Computed values

* Sc-Ir-Pt-Zn compound Sc<sub>4</sub>IrPt<sub>2</sub>Zn in R-3m, Zr atom occupying a Sc lattice site (8-fold site), substitution level 1/16: vdW-DF-C09 density of states N(E) averaged over approximately E<sub>F</sub> ± 0.4 eV 0.647 states/eV per atom
* TaRu3Co2Al4 in Amm2: PET-OMat-S (machine-learned potential) B<sub>0</sub> 196 GPa
* Zr-Ti-Rh compound Zr<sub>2</sub>TiRh<sub>3</sub> in Immm, neutral Rh interstitial, 36 atoms per supercell, pure elements as reference: DFT-HSE06 (remark: doubtful: it includes the strain energy of another functional's geometry) formation energy 2.5 eV
* α-FeSi<sub>2</sub>: optB88-vdW density of states N(E) averaged over approximately E<sub>F</sub> ± 0.4 eV 0.424 states/eV per atom
* ordered ScTe<sub>0.5</sub>Se<sub>0.5</sub> in R3m: r2SCAN+SOC (remark: doubtful: it includes the strain energy of another functional's geometry) formation energy -1.6 eV atom⁻¹
* calcium platinum gallium silicide (CaPt<sub>2</sub>GaSi) in P4/nmm, (100) surface, 4.1 Å thick layer: HSE12s (remark: doubtful) density of states N(E) averaged over approximately E<sub>F</sub> ± 0.2 eV 0.421 states/eV per atom
* Mn<sub>2</sub>Zr<sub>2</sub>CGe<sub>2</sub> in I4/mmm, (100) surface, 3.8 Å thick layer: HSE03 calculated E<sub>g</sub> 0.0 eV
* lutetium boride (LuB<sub>12</sub>) in Fm-3m, (001) surface, 3.7 Å thick layer: DFT-PBEsol density of states N(E) averaged over approximately E<sub>F</sub> ± 0.2 eV 0.344 states/eV per atom
* In3AlAs4 in P3m1, (11-20) surface, 4.2 Å film: HISS ionisation energy 6.1 eV
* Ru-Pt-Ni-Al compound Ru<sub>2</sub>Pt<sub>2</sub>NiAl<sub>5</sub> in P4/mmm, (110) surface, 4.3 Å thick layer: DFT-r2SCAN specific surface energy 1.9 J m-2
* indium bismuth telluride (InBiTe<sub>2</sub>) in R3m: SevenNet-0 (machine-learned potential) min. optical phonon freq. at Γ (imag. as negative) 44.24 cm-1
* Pb4Cd3Te3Se4 in Cm: SevenNet-l3i5 (machine-learned potential) highest Gamma-point phonon wavenumber of the calculated cell 157.8 cm-1